Computed values

Within PBE0-D3(BJ) on r²SCAN+rVV10 geometries, the reaction Hf-O + H2S → Hf-SH + H-O of one molecule with one Hf-O bond in a-HfSiO4 (at one 2 Å bond picked for a low transition state, with the attacked Hf bonded to 6 O, and the leaving O to 1 Si and 1 Hf at an angle of 164° to the bond) (remark: a learned potential made the glass; the attacked bond doesn't fully break) is found to have a calculated Eg(Γ) of the product cell of 5.81 eV. Within r²SCAN+rVV10, the reaction La-O + H2 → La-H + H-O of one molecule with one La-O bond in a-La2O3 (at one 2.86 Å bond picked as typical, with the attacked La bonded to 8 O, and the leaving O to 4 La at angles of 92°, 93° and 159° to the bond) (remark: a learned potential made the glass; the molecule falls apart with no barrier) is found to have a calculated Eg(Γ) of the product cell of 3.51 eV. Within r²SCAN+rVV10, the reaction Ge-Se + HF → Ge-F + H-Se of one molecule with one Ge-Se bond in a-GeSe2 (at one 2.41 Å bond picked as typical, with the attacked Ge bonded to 4 Se, and the leaving Se to 2 Ge at an angle of 103° to the bond) (remark: a learned potential made the glass) is found to have a calculated band gap Eg at Γ of the pristine host (no molecule present) of 1.29 eV, a calculated zone-centre energy gap of the cell before the neighbouring molecule reacts of 1.31 eV and a calculated Eg(Γ) of the product cell of 1.23 eV. Within PBE0-D3(BJ) on r²SCAN+rVV10 geometries, the reaction P-O + HBr → P-Br + H-O of one molecule with one P-O bond in phosphosilicate glass with one P to eight Si (modelled as Si32P4O74) (at one 1.58 Å bond picked for a low transition state and for a low product, with the attacked P bonded to 4 O, and the leaving O to 1 P and 1 Si at an angle of 143° to the bond) (remark: the glass is a bond-switching model) is found to have a calculated band gap Eg at Γ of the pristine host (no molecule present) of 7.79 eV, a calculated zone-centre energy gap of the cell before the neighbouring molecule reacts of 5.94 eV and a calculated Eg(Γ) of the product cell of 7.27 eV. Within PBE0-D3(BJ) on r²SCAN+rVV10 geometries, the reaction Nb-O + H2 → Nb-H + H-O of one molecule with one Nb-O bond in amorphous Nb2O5 (at one 1.88 Å bond picked for a low transition state and for a low product, with the attacked Nb bonded to 5 O, and the leaving O to 2 Nb at an angle of 99° to the bond) (remark: a learned potential made the glass; reducing the cations instead may be far more favourable; the attacked bond doesn't fully break) is found to have a calculated E_LUMO − E_HOMO at Γ for the TS cell of 4.82 eV and a calculated Eg(Γ) of the product cell of 4.83 eV. Within PBE0-D3(BJ) on r²SCAN+rVV10 geometries, the reaction Al-O + HF → Al-F + H-O of one molecule with one Al-O bond in amorphous MgAl2O4 (at one 1.77 Å bond picked as typical, with the attacked Al bonded to 4 O, and the leaving O to 1 Al and 3 Mg at angles of 104°, 115° and 128° to the bond) (remark: a learned potential made the glass) is found to have a calculated band gap Eg at Γ of the pristine host (no molecule present) of 6.06 eV. The reaction Si-N + HCl → Si-Cl + H-N of one molecule with one Si-N bond in a-SiCN:H (21 at.% H, Si46N32C26H28) (at one 1.73 Å bond picked as typical, with the attacked Si bonded to 2 N and 2 C, and the leaving N to 3 Si at angles of 121° and 122° to the bond) was studied in PBE0-D3(BJ) on r²SCAN+rVV10 geometries (remark: the glass is a bond-switching model; this glass's gap and easiest reactions may be those of defects), where its calculated band gap Eg at Γ of the pristine host (no molecule present) equals 4.64 eV and its calculated zone-centre energy gap of the cell before the neighbouring molecule reacts equals 4.62 eV. Within PBE0-D3(BJ) on r²SCAN+rVV10 geometries, the reaction B-N + HBr → B-Br + H-N of one molecule with one B-N bond in amorphous sp²-bonded BN (at one 1.44 Å bond picked as typical, with the attacked B bonded to 3 N, and the leaving N to 3 B at angles of 110° and 119° to the bond) (remark: the glass is a bond-switching model) is found to have a calculated band gap Eg at Γ of the pristine host (no molecule present) of 4.03 eV, a calculated zone-centre energy gap of the cell before the neighbouring molecule reacts of 4.08 eV and a calculated Eg(Γ) of the product cell of 4.02 eV. Within r²SCAN+rVV10, the reaction Si-O + CH3OH → Si-OCH3 + H-O of one molecule with one Si-O bond in Si28B6P4O75 glass (a borophosphosilicate with Si, B and P in the atomic proportions 14:3:2) (at one 1.66 Å bond picked for a low transition state, with the attacked Si bonded to 4 O, and the leaving O to 1 P and 1 Si at an angle of 123° to the bond) (remark: the glass is a bond-switching model) is found to have a calculated band gap Eg at Γ of the pristine host (no molecule present) of 5.78 eV, a calculated zone-centre energy gap of the cell before the neighbouring molecule reacts of 4.53 eV and a calculated Eg(Γ) of the product cell of 5.62 eV. Within PBE0-D3(BJ) on r²SCAN+rVV10 geometries, the reaction S-S + HCl → S-Cl + H-S of one molecule with one S-S bond in a-GeS2 (at one 2.06 Å bond picked for a low transition state, with the attacked S bonded to 1 S and 1 Ge, and the leaving S to 2 S at an angle of 107° to the bond) (remark: a learned potential made the glass) is found to have a calculated band gap Eg at Γ of the pristine host (no molecule present) of 3.29 eV, a calculated zone-centre energy gap of the cell before the neighbouring molecule reacts of 3.27 eV and a calculated Eg(Γ) of the product cell of 3.30 eV. The reaction Ge-Ge + NH3 → Ge-NH2 + H-Ge of one molecule with one Ge-Ge bond in a-GeSe (at one 2.47 Å bond picked as typical, with the attacked Ge bonded to 2 Se and 2 Ge, and the leaving Ge to 2 Se and 2 Ge at angles of 91°, 102° and 151° to the bond) was studied in PBE0-D3(BJ) on r²SCAN+rVV10 geometries (remark: a learned potential made the glass), where its calculated band gap Eg at Γ of the pristine host (no molecule present) equals 1.97 eV, its calculated zone-centre energy gap of the cell before the neighbouring molecule reacts equals 1.91 eV, its calculated E_LUMO − E_HOMO at Γ for the TS cell equals 1.86 eV and its calculated Eg(Γ) of the product cell equals 1.93 eV. Within r²SCAN+rVV10, the reaction Si-O + HF → Si-F + H-O of one molecule with one Si-O bond in a-Y2Si2O7 (at one 1.61 Å bond picked for a low transition state, with the attacked Si bonded to 4 O, and the leaving O to 1 Si and 2 Y at angles of 88° and 141° to the bond) (remark: a learned potential made the glass) is found to have a calculated band gap Eg at Γ of the pristine host (no molecule present) of 4.72 eV. The reaction Si-O + H2S → Si-SH + H-O of one molecule with one Si-O bond in a-Si2N2O (at one 1.64 Å bond picked as typical, with the attacked Si bonded to 1 O and 3 N, and the leaving O to 2 Si at an angle of 114° to the bond) was studied in PBE0-D3(BJ) on r²SCAN+rVV10 geometries (remark: a learned potential made the glass; the attacked bond doesn't fully break), where its calculated Eg(Γ) of the product cell equals 5.04 eV. The reaction Si-O + CH3OH → Si-OCH3 + H-O of one molecule with one Si-O bond in H-free amorphous silicon oxycarbide with 9 at.% C (Si42C10O64 model) (at one 1.67 Å bond picked for a low transition state, with the attacked Si bonded to 4 O, and the leaving O to 2 Si at an angle of 158° to the bond) was studied in r²SCAN+rVV10 (remark: the glass is a bond-switching model), where its calculated band gap Eg at Γ of the pristine host (no molecule present) equals 5.06 eV, its calculated zone-centre energy gap of the cell before the neighbouring molecule reacts equals 4.62 eV, its calculated E_LUMO − E_HOMO at Γ for the TS cell equals 5.00 eV and its calculated Eg(Γ) of the product cell equals 5.07 eV. Within PBE0-D3(BJ) on r²SCAN+rVV10 geometries, the reaction In-O + HCl → In-Cl + H-O of one molecule with one In-O bond in a-In2O3 (at one 2.27 Å bond picked as typical, with the attacked In bonded to 5 O, and the leaving O to 4 In at angles of 89°, 92° and 115° to the bond) (remark: a learned potential made the glass) is found to have a calculated band gap Eg at Γ of the pristine host (no molecule present) of 2.84 eV. Within PBE0-D3(BJ) on r²SCAN+rVV10 geometries, the reaction In-O + H2S → In-SH + H-O of one molecule with one In-O bond in a-InGaZnO4 (at one 2.13 Å bond picked as typical, with the attacked In bonded to 6 O, and the leaving O to 1 Ga and 2 In at angles of 98° and 136° to the bond) (remark: a learned potential made the glass) is found to have a calculated band gap Eg at Γ of the pristine host (no molecule present) of 3.24 eV. The reaction Si-H + H2 → Si-H + H2 of one molecule with one Si-H bond in amorphous hydrogenated silicon-rich nitride (SiN:H) with 13 atomic percent hydrogen (simulation cell Si52N56H16) (at one 1.5 Å bond picked for a low transition state, with the attacked Si bonded to 1 H, 1 N and 2 Si, and the leaving H to 1 Si) was studied in PBE0-D3(BJ) on r²SCAN+rVV10 geometries (remark: the glass is a bond-switching model), where its calculated band gap Eg at Γ of the pristine host (no molecule present) equals 4.09 eV and its calculated zone-centre energy gap of the cell before the neighbouring molecule reacts equals 4.22 eV. The reaction B-C + CH3OH → B-OCH3 + H-C of one molecule with one B-C bond in amorphous SiBCN with 8% H (modelled as Si28B24N54C8H10) (at one 1.64 Å bond picked for a low transition state, with the attacked B bonded to 1 N and 2 C, and the leaving C to 2 B and 2 Si at angles of 91°, 117° and 121° to the bond) was studied in PBE0-D3(BJ) on r²SCAN+rVV10 geometries (remark: the glass is a bond-switching model; this glass's gap and easiest reactions may be those of defects), where its calculated band gap Eg at Γ of the pristine host (no molecule present) equals 3.82 eV. The reaction Ta-N + HCl → Ta-Cl + H-N of one molecule with one Ta-N bond in a-Ta3N5 (at one 2.04 Å bond picked as typical, with the attacked Ta bonded to 5 N, and the leaving N to 4 Ta at angles of 97°, 98° and 140° to the bond) was studied in PBE0-D3(BJ) on r²SCAN+rVV10 geometries (remark: a learned potential made the glass; the molecule splits at another bond first; the attacked bond doesn't fully break), where its calculated Eg(Γ) of the product cell equals 2.94 eV. Within PBE0-D3(BJ) on r²SCAN+rVV10 geometries, the reaction Hf-O + HCl → Hf-Cl + H-O of one molecule with one Hf-O bond in amorphous HfAl2O5 (at one 2.11 Å bond picked as typical, with the attacked Hf bonded to 7 O, and the leaving O to 2 Al and 1 Hf at angles of 100° and 101° to the bond) (remark: a learned potential made the glass) is found to have a calculated band gap Eg at Γ of the pristine host (no molecule present) of 6.57 eV. The reaction Sn-O + NH3 → Sn-NH2 + H-O of one molecule with one Sn-O bond in a-ZnSnO3 (at one 2.03 Å bond picked as typical, with the attacked Sn bonded to 6 O, and the leaving O to 1 Zn and 2 Sn at angles of 106° and 128° to the bond) was studied in PBE0-D3(BJ) on r²SCAN+rVV10 geometries (remark: a learned potential made the glass), where its calculated band gap Eg at Γ of the pristine host (no molecule present) equals 3.16 eV, its calculated zone-centre energy gap of the cell before the neighbouring molecule reacts equals 3.07 eV and its calculated Eg(Γ) of the product cell equals 3.00 eV. Within r²SCAN+rVV10, the reaction La-O + HCl → La-Cl + H-O of one molecule with one La-O bond in a-La2Si2O7 (at one 2.51 Å bond picked as typical, with the attacked La bonded to 7 O, and the leaving O to 1 Si and 2 La at angles of 97° and 136° to the bond) (remark: a learned potential made the glass; the molecule falls apart with no barrier; the attacked bond doesn't fully break) is found to have a calculated Eg(Γ) of the product cell of 4.96 eV. The reaction Al-O + H2 → Al-H + H-O of one molecule with one Al-O bond in a-Al2SiO5 (at one 1.74 Å bond picked as typical, with the attacked Al bonded to 4 O, and the leaving O to 3 Al at angles of 100° and 129° to the bond) was studied in PBE0-D3(BJ) on r²SCAN+rVV10 geometries (remark: a learned potential made the glass; the attacked bond doesn't fully break), where its calculated Eg(Γ) of the product cell equals 6.03 eV.